{"compound": "Hf2CN", "space_group": "P2/m, No. 10", "system": "S-for-N substitution (SN) (site 1 of 2), 1 of 6 replaced", "method": "SevenNet-0 (machine-learned potential)", "substitution energy E_sub [eV]": 1.5}
{"compound": "TiNb2TaC4", "space_group": "P2/m, No. 10", "system": "W-for-Ta substitution (WTa), 1 of 4 replaced", "method": "PBEsol", "substitution energy E_sub [eV]": 1.5}
{"compound": "YSc2Al2N5", "space_group": "R3m, No. 160", "system": "Zr-for-Sc substitution (ZrSc) (site 2 of 2), 1 of 8 replaced", "method": "MACE-MPA-0 (machine-learned potential)", "substitution energy E_sub [eV]": -0.1}
{"compound": "tetragonal perovskite strontium hafnate", "system": "Pb-for-Sr substitution (PbSr), 1 of 8 replaced", "method": "PBEsol", "remark": "doubtful: it includes the strain energy of another functional's geometry", "substitution energy E_sub [eV]": 4.1}
{"compound": "AlB2-type yttrium diboride", "system": "C-for-B substitution (CB), 1 of 16 replaced", "method": "PBE", "remark": "doubtful: it includes the strain energy of another functional's geometry", "substitution energy E_sub [eV]": 0.5}
{"compound": "dinickel boride", "space_group": "I4/mcm, No. 140", "system": "N-for-B substitution (NB), 1 of 8 replaced", "method": "PBEsol", "substitution energy E_sub [eV]": 2.9}
{"compound": "Si2CGe", "space_group": "P3m1, No. 156", "system": "P-for-Ge substitution (PGe), 1 of 9 replaced", "method": "PET-OMat-S (machine-learned potential)", "substitution energy E_sub [eV]": -0.9}
{"compound": "Mg2Zn3Te5", "space_group": "Cm, No. 8", "system": "Bi-for-Zn substitution (BiZn) (site 3 of 3), 1 of 9 replaced", "method": "MACE-MPA-0 (machine-learned potential)", "substitution energy E_sub [eV]": 1.5}
{"compound": "delafossite copper indium oxide", "space_group": "R-3m, No. 166", "system": "Cl-for-O substitution (ClO), 1 of 14 replaced", "method": "PBE", "remark": "doubtful: it includes the strain energy of another functional's geometry", "substitution energy E_sub [eV]": 2.2}
{"compound": "LaNiZn", "space_group": "P31m", "system": "Fe substituting for Ni (6-fold site), 1 in 9", "method": "PBEsol", "substitution energy E_sub [eV]": 1.1}
{"compound": "Mg2CdZn3O6", "space_group": "P3m1, No. 156", "system": "N-for-O substitution (NO) (site 5 of 6), 1 of 18 replaced", "method": "LDA", "remark": "doubtful: it includes the strain energy of another functional's geometry", "substitution energy E_sub [eV]": 4.3}
{"compound": "La2IrAgSb2", "space_group": "R3m, No. 160", "system": "Mg-for-Ag substitution (MgAg), 1 of 4 replaced", "method": "PET-OMat-S+D3(BJ) (machine-learned potential)", "substitution energy E_sub [eV]": 0.6}
{"compound": "titanium orthosilicate", "space_group": "C2, No. 5", "system": "Ta-for-Ti substitution (TaTi), 1 of 6 replaced", "method": "PBE", "remark": "doubtful: it includes the strain energy of another functional's geometry", "substitution energy E_sub [eV]": 2.1}
{"compound": "aluminum nitride", "system": "O-for-N substitution (ON), +0.75% biaxial strain in the (0001) plane, 1/18 doping", "method": "MACE-MPA-0 (machine-learned potential)", "substitution energy E_sub [eV]": -2.0}
{"compound": "nickel orthosilicate", "space_group": "Fd-3m, No. 227", "system": "Bi-for-Si substitution (BiSi), 1 of 4 replaced", "method": "PBEsol", "remark": "doubtful", "substitution energy E_sub [eV]": 5.7}
{"compound": "Al3SbAs2", "space_group": "Imm2, No. 44", "system": "S-for-Sb substitution (SSb), 1 of 5 replaced", "method": "revPBE+D3(BJ)", "remark": "doubtful: it includes the strain energy of another functional's geometry", "substitution energy E_sub [eV]": -0.8}